| formula | symmetry | system | theory | remark | result |
|---|---|---|---|---|---|
| Al (aluminum) | Fm-3m, #225 | Mo_Al at the 60° 1/2⟨110⟩ dislocation, b = 1/2⟨110⟩, ξ ∥ ⟨110⟩, (111) glide plane, defect repeated periodically every 8.5 Å along the line | RPBE on PBEsol geometries | the same calculation in r2SCAN missed its lab check; only the best place tried, as it's hardly bound or is repelled | binding energy to the dislocation (positive = attractive) 0.00 eV |
| initially bare Si(100), with buckled dimers (p(2×2)), after adding 13.5 F per nm² | - | one impact of a neutral 25 eV Ar atom, incident along the normal, aimed at a point 0.1 Å from the highest atom, which is F, on a line that passes 0.10 Å from F 1.0 Å above the top and 1.01 Å from Si 0.2 Å below the top, slab at 0 K, depths below the host's highest atom, negative above it | r²SCAN molecular dynamics | one trajectory, not a mean | rise in potential energy 1.2 fs into the simulation -0.01 eV; rise in potential energy 7.1 fs into the simulation 0.15 eV; rise in potential energy 13.1 fs into the simulation 2.11 eV; rise in potential energy 19.9 fs into the simulation 9.55 eV; rise in potential energy 36.5 fs into the simulation 5.83 eV; rise in potential energy 61.2 fs into the simulation 7.13 eV |
| RuAl (ruthenium aluminide) | Pm-3m, #221 | Bi solute, element-rich limits at μ$_i$ = μ$_i$(pure element) or where a vacancy formation energy reaches zero, other compounds neglected | optB86b-vdW on r²SCAN geometries | the same calculation in r2SCAN missed its lab check; may not be converged with the cell's size; this route is in doubt | equilibrium activation energy for diffusion by the Ru vacancy mechanism, relative to its most stable site (Ru-rich limit) 4.82 eV; activation energy for Ru-vacancy-mediated diffusion at equilibrium under Al-rich conditions, referenced to the most stable site 2.53 eV |
| single Mg atom on freestanding pristine monolayer GaS | - | - | r²SCAN+rVV10 | this method missed its lab check; the highest hop lies on one face, not in the crossing | energy of the transition state for crossing the sheet, with the free atom as zero 1.13 eV; transition-state energy for passing through the sheet, relative to bulk Mg 2.94 eV |
| Ga-Zn-O in the amorphous phase (Ga:Zn at. ratio 2:1) | - | Ga atom (bonded to 4 O; 2.52 Å from the defect) at an O vacancy (charge 0; the missing O was bonded to 2 Ga and 1 Zn; nearest metals Ga at 1.6 Å, Zn at 1.8 Å, Ga at 2.3 Å, Ga at 2.5 Å and Zn at 3.4 Å) | LAK on r²SCAN geometries | such values missed their lab check; a learned potential made the glass | C_Q (e²qQ/h) of ⁷¹Ga 14.3 MHz |
| CCHCHCHCC* + O* → CCCHCHCC* + OH* on Rh(100) | - | - | rev-vdW-DF2 | not checked against measurements | ΔE$_{rxn}$ (species adsorbed separately) -0.18 eV |
| second transition state in the aqueous cleavage of the Si-N bond of Si(NH2)2-NH in the ring Si(NH2)2NH(SiH2NH)3 (a cluster model of silicon nitride) by H3PO4 | - | 3 further explicit waters, etchant at 1 mol/L, associative path; at this point: H transfer | ωB97M-V/SMD//B3LYP-D4 | - | Wiberg bond order (WBO) of the silicon–nitrogen bond to the leaving group 0.62; q$_{IAO}$(central Si) 1.71 e; q$_{IAO}$(leaving N) -1.09 e |
| Ga-Zn-O in the amorphous phase (Ga:Zn at. ratio 5:1) | - | Ga atom (with a share of the trapped electrons; neighbours O at 1.86, 1.90 and 1.91 Å; nearest metal Ga at 2.61 Å; 3.68 Å from the defect) at interstitial H (charge -1; as a hydroxyl; nearest metals Ga at 2.4 Å, Ga at 2.6 Å, Zn at 2.7 Å, Ga at 3.0 Å and Ga at 3.2 Å) | HSE06 ΔSCF on r²SCAN geometries | not checked against measurements; a learned potential made the glass; metals trap two of the electrons; includes a lasting rearrangement of the glass; without the cell's charged background, about 0.2 eV higher per unit of positive charge | core-electron binding energy shift ΔCEBE of Ga 2p from the Ga mean in the defect-free film -0.44 eV |
| thermal ALD of Cu on Cu(111) from Cu(P(CH3)3)(acac), then Si2H6 | - | doses: 10 Pa for 2 s then 100 Pa for 10 s, with 5 s purges, acac: acetylacetonate | a mean-field microkinetic model on optB88-vdW//rev-vdW-DF2 (worse than guessing on published processes) | this model missed its lab check; the model has no sink for the precursor's carbon, so any that stays limits growth; no growth of Cu, with solid SiO2 favoured; that may be false, as this functional puts deposition too far uphill; not yet steady | net Cu gain per ALD cycle at a substrate temperature of 200 °C 0.039 atoms/nm²; net Cu gain per ALD cycle at a substrate temperature of 300 °C 0.083 atoms/nm² |
| reaction NiCp(NO)* → Ni(cyclo[CCHCHCHCH])(NO)* + H* on Ni/Si-terminated NiSi(111) precovered with 1.9 (Cp) per nm² | - | surface cell area 1.54 nm² | RPBE//rev-vdW-DF2 | the clean surface's cell may differ in width | transition-state destabilization relative to the clean surface, both energies referenced to the gas (positive = less stable) 0.04 eV |
| the reaction HCHO* → CH2* + O* on Ru(0001) precovered with 1.9 (MeCp) per nm² | - | 1.59 nm² cell | optB88-vdW//rev-vdW-DF2 | the same calculation in rev-vdW-DF2 missed its lab check on clean surfaces' barriers; any barrier to entering the layer is left out | transition-state energy relative to the gas-phase reactant -0.62 eV |
| HF attack on a ScF$_2$(H$_2$O)-OSc(OH)$_2$(H$_2$O) cluster representing Sc$_2$O$_3$ with Sc–O bond rupture in aqueous medium | - | 3 additional explicit waters, etchant concentration 1 mol/L, via initial coordination of the entering group to the metal | LC-ωPBE-D3(BJ)/SMD//B3LYP-D4 | this method missed its lab check; includes the metal's uptake of water; the metal may hold too few waters; forms with a further bridge, which can be much lower, were left out | G$_{rel}$ of the reactant complex (RC) at 25 °C, with the infinitely separated reactants set to zero -89.3 kJ/mol; relative Gibbs energy of TS1 (Sc-F formation, 25 °C, separated reactants taken as zero) -69.5 kJ/mol; ΔG$_{TS2}$ relative to the free reactants (Sc-O breaking, T = 25 °C) -80.3 kJ/mol; ΔG of the product complex vs. separated reactants (25 °C) -97.7 kJ/mol |
| β-Si3N4(0001) with 6.0 NH2 and 6.0 NH per nm² | - | band of the twist of NH2 bonded to Hf and Si (mixed with the wag of NH2 bonded to Hf and Si; the higher in wavenumber of 2 such; one mode per cell) at the reacting site after the step N-HfCl2(NH2)* + NH3 → N-HfCl(NH2)2* + HCl (earlier: HfCl4 binds at N-H and loses Cl as HCl, then NH3 replaces the grafted group's Cl with NH2, releasing HCl), 1.5 nm² cell | rev-vdW-DF2 | such values missed their lab check in r2SCAN+rVV10; the product may have lower forms | ω$_{harm}$ 1040 cm^-1 |
| gas-phase dissociation of the TeH(NiPr$_2$)⁺ cation to TeH plus a rearranged NiPr$_2$⁺ | - | - | ωB97M-V//ωB97X-D3(BJ) | not checked against measurements; the ion is at best metastable | dissociation energy (T = 0 K) -0.97 eV |
| tetragonal lead titanium oxide | P4mm, #99 | Pd$_\text{Ti}$ | G0W0 from r²SCAN + r²SCAN relaxation energies | less sure for a partly filled d or f shell; the host's gap is unsure; not converged with the cell's size; not checked against measurements | E(0/1-) - E$_{VBM}$ 1.32 eV; E(1-/2-) - E$_{VBM}$ 1.55 eV |
| SiC (silicon carbide) | P6$_3$mc, #186 | C primary knock-on atom (PKA), 4H polytype, PKA on one of the inequivalent sites with 4 Si nearest neighbors, 192-atom supercell at 0 K, recoil away from a bonded neighbor about 3° off that bond axis, 68° from the closest bond direction, 112° from the c axis, impact parameter 1.6 Å with the Si atom 3.2 Å ahead, single trajectory at a PKA energy of 22.6 eV | PBEsol on r²SCAN geometries | not checked against measurements | excess potential energy ΔE$_{pot}$ over the pristine lattice at the trajectory's highest-energy snapshot 17.34 eV |